Calculated properties

amorphous mixed oxide of indium, gallium and zinc in the atomic proportions 2:1:2, O atom (neighbours Ga at 1.82 Å (which has 4 O), Zn at 1.88 Å (4 O), In at 2.13 Å (6 O)), defect-free quenched configuration #2, spectral broadening 1 eV, measured ZnO peak used as the energy calibration standard by LAK with a full core hole on r2SCAN geometries (remark: such values missed their lab check; a learned potential made the glass) -> leading-edge position of the O K-edge XAS at σ_abs = 0.25 Mb 532.30 eV, centre of gravity of the oxygen K-edge X-ray absorption spectrum over 528–548 eV 538.63 eV, energy position of peak 1 of 2 in the O K-edge X-ray absorption near-edge structure 534.3 eV, position of the 2nd of 2 oxygen K-edge absorption peaks 536.7 eV
Al7BN8 (Cm, No. 8), W_Al center, ordered alloy, Wyckoff position 4b, coordinated by 4 N at an average distance of 1.90 Å by r2SCAN -> Q_Bader(W), q = +3 2.54 e, Q_Bader(W), q = +2 2.25 e, Q_Bader(W), q = +1 1.92 e, Q_Bader(W), q = -1 1.04 e
bare Ru(0001), surface Ru atom (bonded to H and 9 Ru; level with the adsorbate-free surface's top heavy atom; one of 6 alike) beside the adsorbed product of the step SiH3* → SiH2* + H* (earlier: SiH4 dissociates at its bond to H), coverage 0.99 per nm² by r2SCAN+rVV10 (remark: the product may have lower forms) -> ruthenium–hydrogen bond length 1.95 Å, Ru-Ru bond length (min) 2.58 Å, upper end of the Ru–Ru bond-length range 2.72 Å
Al5W (P6_322, No. 182), hop of a host Al atom into an adjacent Al vacancy, Al(2b) → Al(2d) jump, 2.81 Å, fractional vector (0.33, 0.67, 0) by LAK + a wind-force scattering model (remark: the same calculation in r2SCAN missed its lab check; its sign is often wrong in transition metals) -> electromigration wind-force coefficient K, Z*_wind × ρ, with j parallel to the jump vector (negative = force in the direction of electron flow) -36 uOhm cm
GaN (P63mc) with Te on 2.78% of the N sites (1.2×10²¹ cm⁻³), periodic array of neutral dopants, at the undoped r2SCAN lattice, no spin-orbit coupling by TASK on r2SCAN geometries (remark: the same calculation in HSE06 missed its lab check) -> theoretical band-gap change ΔEg for jellium electron doping of the pure host to the same carrier concentration -0.045 eV, blue shift of the absorption edge of the undoped host at the same electron concentration in jellium 1.480 eV, electron effective mass from the plasma frequency (undoped host in jellium, same n) 0.444 mₑ, unscreened plasma frequency of the undoped host with the same number of electrons in a jellium background 1.95 eV
the aqueous conversion of [Sb(OH)3] (trigonal pyramidal, singlet) to [Sb(OH)3(H2O)] (seesaw, singlet), balanced by liquid water by r2SCAN-D4/SMD//B3LYP-D4 with no outer waters (remark: not checked against measurements) -> standard Gibbs free energy change at 25 °C 9.5 kJ mol⁻¹
Pb2ZrTiO6 (R3m), interstitial Na, in the growth that favours it most, with chemical potentials relative to the elements of -1.66 eV for Na by r2SCAN with HSE06 band edges + a polaron self-interaction correction (remark: a lower state may be missing; not checked against measurements) -> E_f(q = 0, EF = E_VBM) 3.36 eV
I substituting for one Si atom at a depth of 2.1 Å in Sc-terminated ScSi(010), axes c < a < b by BEEF-vdW on rescaled rev-vdW-DF2 geometries (remark: the same calculation in rev-vdW-DF2 missed its lab check on pure metals) -> formation energy of substitutional I on the Si site relative to HI(g) − 1/2 H2(g) and Si(s) 1.98 eV, segregation energy relative to the equivalent site 5.4 Å below the surface (negative if this site is favored) -0.39 eV
the reaction CH2NH* → CHNH* + H* on Si-terminated NbSi2(10-12) by harmonic transition-state theory on r2SCAN+rVV10//rev-vdW-DF2 (remark: the same calculation in rev-vdW-DF2 missed its lab check on barriers) -> log10 k_fwd (s⁻¹) at 200 °C 7.1, log10 k_fwd (s⁻¹) at 300 °C 8.1, log10 k_fwd (s⁻¹) at 400 °C 8.9, lg(k_rev/s⁻¹) at 300 °C, site-normalised, unit coverages 6.9, log10 of the reactive sticking coefficient at 300 °C 0.0
surface-fluorinated α-Al2O3(0001), 15.3 F nm⁻², reaction Al(Me2amd)2* + F* + H(Me2amd)(g) → Al(Me2amd)3* + HF(g) (Me2amd = N,N'-dimethylacetamidinate) at a top Al atom (originally bonded to 3 O and 3 F), lateral cell area of 1.37 nm² by ωB97M-V//r2SCAN+rVV10 (remark: not checked against measurements; a state may be metastable) -> reaction energy of the ligand's uptake 2.04 eV
diamond cubic Si, C_Si-Sb_Si pair, charge 0, spin 1/2, about C3v symmetry, nucleus: Si with 4 Si at 2.35 to 2.37 Å, 3.49 Å from the atom with the most spin, mean of 3 alike by DD-PBE0 on HSE06 geometries (remark: the isotropic part lacks core polarization) -> isotropic hyperfine constant a(²⁹Si) -11.6 MHz, ²⁹Si dipolar hyperfine coupling T (A∥ = a_iso + 2T) -0.78 MHz
initially bare Si0.5Ge0.5(100), with buckled dimers (p(2×2)), after adsorbing 8.2 F per nm², reaction 1/2 F2(g) → F(surface), lateral cell area of 1.23 nm² by RPA@PBEsol//r2SCAN+rVV10 (remark: r2SCAN+rVV10 missed its lab check on metals; a rebuilt layer, which a real surface needn't reach; one random arrangement of the alloy) -> mean ΔE_rxn from zero up to this coverage -4.32 eV
tetragonal (P42/nmc) ZrO2 with uncompensated vacancies on 3.12% of the O sites, clamped to the polar phase's (111) plane at +2% biaxial strain, in its own lowest orientation, Zr32O62 cell by PBEsol (remark: not checked against measurements; the tetragonal cell is distorted, and is tetragonal only on average; the atoms moved further after the cell was relaxed, which leaves some stress) -> smallest pseudocubic lattice constant 5.098 Å, length of the middle pseudocubic axis 5.099 Å, largest pseudocubic lattice parameter 5.214 Å
hydroxylated wurtzite ZnO(0001), with 5.6 bridging OH per nm², C atom (in C6H6N; bonded to N and 2 C) of the adsorbed product of the step OH* + aniline → NHPh* + H2O, coverage 0.92 per nm² by PBEsol ΔSCF on r2SCAN+rVV10 geometries (remark: the slab has an unscreened polarization field; the slab's own field lowers the top's lines by roughly 0.2 eV against the substrate's; the product may have lower forms) -> C 1s core-level binding energy (CLBE, from the surface's pre-adsorption vacuum level, aligned to one measured peak) 288.82 eV
dissociation of adsorbed SiClI2 into SiI2* and Cl* on Si-terminated t-WSi2(112) (tetragonal) by harmonic transition-state theory on rev-vdW-DF2 (remark: this method missed its lab check on barriers; a pose with a barely broken bond is lower; no saddle was found on the path) -> lg(k_rev/s⁻¹) at 300 °C, site-normalised, unit coverages 7.2
InGaZnO4 (P2/m, No. 10), Ga_Zn-N_O pair, row-ordered Ga/Zn, charge state 0, at the O site coordinated by 2 Ga (1.89–1.90 Å) and 2 Zn (1.99–2.34 Å) by r2SCAN (remark: such values missed their lab check, which had only other elements) -> initial-state Ga 2p core-level binding energy shift relative to the pristine crystal for an atom 1.0 Å from the defect center -0.19 eV, Ga 2p ΔBE (initial state, defective minus perfect crystal, 2-atom average at 2.4 Å from the defect center) -0.12 eV, initial-state Zn 2p core-level binding energy shift relative to the pristine crystal for an atom 2.4 Å from the defect center -0.03 eV, initial-state Zn 2p core-level binding energy shift relative to the pristine crystal for an atom 4.1 Å from the defect center 0.11 eV